Computed values

Within r²SCAN, SrPt4In (F-43m) is found to have a states at the Fermi level of 0.32 per eV per atom.